DFT results

| Crystal | Symmetry | System | Theory | Remark | Result |
|---|---|---|---|---|---|
| cubic TiIr7(1 1 0) | Fm-3m | - | DFT (r2SCAN) | - | E_vac − E_F 4.8 eV |
| CaAu6Ge2 | P4/mmm | - | DFT (r2SCAN) | - | formation energy -0.3 eV per atom |
| tetragonal ScZn8Si7Sb16(2 1 3) | I-4 | - | DFT (r2SCAN) | - | γ_surf 0.6 J m⁻² |
| rhombohedral Al3O3N | R-3m | He_{i} center | DFT (r2SCAN) | in a cell of 14 atoms | binding energy E_b of one inserted He atom -1.71 eV; effective volume of one added helium atom 3.0 Å3 |
| orthorhombic Dy2FeN3 | Immm | - | DFT-PBEsol | - | B_0 194 GPa |
| cubic CdZn3S4 | P-43m | Ga_{i} center | the study of a defect in DD-RSH-CAM (with r²SCAN's lattice and size correction) | - | depth of the defect donor level below the conduction band edge (DD-RSH-CAM functional) 0.61 eV; DD-RSH-CAM acceptor ionisation energy of the defect, measured from the valence band edge 3.30 eV; DD-RSH-CAM depth of the defect's deepest level from the nearer band edge 1.71 eV |
| orthorhombic La3Pd4Sb4(0 0 1) | Immm | - | DFT (r2SCAN) | - | γ_surf 0.8 J m⁻² |
| orthorhombic VW12Mo11O48 | Cmmm | - | r²SCAN+U | - | shear elastic modulus 100 GPa; modulus of elasticity 262 GPa |
| cubic barium tin oxide(2 1 0) | Pm-3m | - | DFT (r2SCAN) | - | γ_surf 1.4 J m⁻² |
| AuIn3 | P42/n | (100) surface | DFT (r2SCAN) | - | γ_surf 0.5 J m⁻² |
| monoclinic Ba2SnS4 | P21/c | - | DFT (r2SCAN) | - | formation energy -1.7 eV per atom |
| triclinic W3TeO12 | P1 | V_{Te}⁰ center | r²SCAN+rVV10 | - | net moment change per monovacancy (ΔM_vac) 0.00 Bohr magnetons |
| monoclinic In12TaSb3O28 | C2/m | - | hybrid DFT (HSE06) | - | calculated band gap with SOC 2.49 eV; crystallographic density D_x 7.38 g/cc; energy above the convex hull of competing phases 82 meV per atom |
| Be2Si2AsP3 | C2 | interstitial Al | a hydrogen-like model (on r²SCAN's band mass) | a hydrogen-like estimate | defect donor level below the conduction band edge 0.05 eV |
| C11b FeAl2 | - | double counting: fixed, kelvin: 600, wavelength: 633 | r²SCAN+DMFT at 600 K with a fixed double counting, paramagnetic, from the conductivity under 0.5 eV | - | DMFT plasma energy from the partial conductivity sum rule with a cutoff of 0.5 eV 0.86 eV |
| tetragonal PdGe7Te16 | I-4 | - | hybrid DFT (HSE06) | - | calculated band-gap energy 0.0 eV |